DFT results

Calculations on LiLu2NbO6 (R3) with TASK yield a calculated minimum direct band gap of 4.777 eV.
With r²SCAN+rVV10, we obtain for Ti3VC2Si2 (P3m1) a N(E) within ~0.2 eV of E_F of 0.531 states/eV per atom.
With DFT (PBEsol), we obtain for AgV4GaC2 (P-6m2) a heat of formation of -0.45 eV per atom.
With AM05, we obtain for MgZrIrMn (F-43m) a total magnetic moment per atom of 0.85 μB per atom.
With r²SCAN+D4, we obtain for Cs2MgI3Cl (Immm) a static k value of 7.9.
Calculations on LaScIn4 (P6/mmm) with DFT (r2SCAN) yield a basal-plane resistivity due to electron-phonon scattering at 300 K of 55.78 μΩ·cm, a phonon resistivity ρ_ph parallel to c at T = 300 K of 84.46 μΩ·cm, an electron-phonon coupling constant λ of 0.544 and an electron MFP at 300 K of 4.866 nm.
Calculations on Rb5InC2O6F2 (Pm) with DFT (PBEsol) yield a volume per atom of 18.6 Å^3/atom.
With DFT (PBEsol), we obtain for ordered Zr0.25Ti0.75Au (P4mm) a frequency of the lowest Γ-point optical mode (negative values denote imaginary frequencies) of 48.62 cm⁻¹, a basal-plane resistivity due to electron-phonon scattering at 300 K of 17.34 μΩ·cm, a phonon resistivity ρ_ph parallel to c at T = 300 K of 32.35 μΩ·cm and an electron MFP at 300 K of 7.904 nm.
With HSE12, we obtain for MgNi2P2 (Fmmm) a calculated energy gap of 0.00 eV.
With rVV10, we obtain for Ag5Sn (R32) (+3.6% biaxial strain in the (10-10) plane, other dimensions held) a N(E) within ~0.2 eV of E_F of 0.286 states/eV per atom.
With DFT (r2SCAN), we obtain for Na2AgNbO4 (I-42m) (remark: without LO-TO splitting) an ω_max(Γ) of 807 cm⁻¹.
Calculations on Y2Sc2InN5 (R3m) with DFT (r2SCAN) yield a heat of formation of -1.61 eV per atom.
Calculations on LaLuO3 (Pnma) with SG4 (remark: without LO-TO splitting) yield an ω_max(Γ) of 624 cm⁻¹.
Calculations on AgAl4Si (I41/amd) with DFT (r2SCAN) yield a volume per atom of 18.3 Å^3/atom.
Calculations on Sc3ZnN (Pm-3m) with PET-OMAD-S (machine-learned potential) yield a heat of formation of -1.08 eV per atom.
With hybrid DFT (HSE06), we obtain for Sc3In3HfSe8 (R-3m) a calculated energy gap of 0.56 eV.
Calculations on ZnTiO3 (Pnma) (on the lattice of ZnZrO3) with DFT (PBEsol) (remark: doubtful: a control may not isolate what it is meant to, or may not be quite as described) yield a calculated minimum direct band gap of 2.181 eV. Experiment gives unstrained ZnTiO3 (R-3) a band gap of 3.06 eV.
With PBEsol+D3(BJ), we obtain for AgAlO2 (P6_3/mmc) a static k value of 10.8.
With DFT (r2SCAN), we obtain for Cd3Hg2S4Te (Imm2) (+1.5% biaxial strain in the (100) plane) a volume per atom of 27.8 Å^3/atom.
Calculations on Fe2NiTe3 (R-3c) with DFT (r2SCAN) (remark: doubtful: the cell and its end members may not have kept one structure) yield an alloy formation enthalpy from the P63/mmc parent compounds FeTe and NiTe of 155.9 meV per atom.
Calculations on CoAu2CuSn2 (Immm) (+1.5% uniaxial strain along [100]) with DFT (PBEsol) (remark: not the ground state) yield a total magnetic moment per atom of 0.15 μB per atom.
With HSE06+D3, we obtain for N (P6_3/mmc) (+4.5% uniaxial strain along [11-20], other dimensions held) a frequency of the lowest Γ-point optical mode (negative values denote imaginary frequencies) of -43.09 cm⁻¹.
Calculations on YScO3 (Imma) (at 5 GPa) with DFT (PBEsol) yield a frequency of the lowest Γ-point optical mode (negative values denote imaginary frequencies) of -114.0 cm⁻¹, an average ε_∞ of 4.781 and a zero-frequency electronic refractive index (directional average) of 2.187.
With hybrid DFT (HSE06), we obtain for Al4AsBi3 (Pmm2) a heat of formation of -0.14 eV per atom.